Simulation summary

We ran r2SCAN+rVV10//rev-vdW-DF2 on the reaction TiCpCl3* + AlH(CH3)2* → TiCpCl2* + AlH(CH3)2Cl* on Al-terminated γ-TiAl(110) (remark: the same calculation in rev-vdW-DF2 missed its lab check; the energy of spin polarization is rev-vdW-DF2's; DFT didn't follow the whole path; the slab's lower magnetic state isn't used) and found that its activation barrier with respect to the separately adsorbed reactants is 0.39 eV. We ran GGA-PBEsol on a free-standing 4.07 nm thick (111) film of cubic platinum (Fm-3m) (18 atomic layers, 300 K, current along [10-1]) (remark: not checked against measurements) and found that its ballistic conductance per width G/W at -0.2 eV relative to the Fermi level is 99.3 G₀/nm, its ballistic conductance per width G/W at -0.1 eV relative to the Fermi level is 102 G₀/nm, its ballistic conductance per width G/W at +0.1 eV relative to the Fermi level is 82.8 G₀/nm and its ballistic conductance per width G/W at +0.2 eV relative to the Fermi level is 70.4 G₀/nm. We ran r2SCAN+rVV10 on a freestanding (111)-oriented monoclinic Hf₀.₅Zr₀.₅O₂ (P21/c) thin film with a thickness of 5 cation layers (Hf and Zr in alternate planes, with 6 H2O taken up on each face per 49 Å² cell) (remark: not checked against measurements; some molecules are loosely bound and turn easily; sensitive to the arrangement of H) and found that its mean d(M–O_3c) on the higher-E_vac face is 2.11 Å, its Bader charge averaged over O atoms bound to 3 cations on the face of higher vacuum level is -1.31 e, its mean d(M–O_4c) on the higher-E_vac face is 2.18 Å, its Bader charge averaged over O atoms bound to 4 cations on the face of higher vacuum level is -1.35 e, its ⟨d(OH–cation)⟩ for OH bound to 1 cation (higher-vacuum-level surface) is 2.16 Å and its average Bader charge of OH bonded to 1 cation on the surface with the higher vacuum level is -0.69 e. When Si-doped t-Hf₀.₅Zr₀.₅O₂ (P42/nmc, 6.25% Si on cation sites) (clamped to the polar phase's (111) plane at -1% biaxial strain, in its own lowest orientation, one quasi-random Hf15Zr15Si2O64 cell) is calculated with GGA-PBEsol (remark: the same calculation in r2SCAN+rVV10 missed its lab check; the tetragonal cell is distorted, and is tetragonal only on average), the mean static k value at fixed strain is 45.6, the static permittivity normal to the film at fixed strain, with its fourfold axis at about 55° to the film's normal is 55.4, the lowest principal low-frequency permittivity at constant strain, electronic plus ionic is 21.6, the intermediate principal static dielectric constant at constant strain is 37.8 and the largest eigenvalue of the static dielectric tensor at fixed strain is 77.4.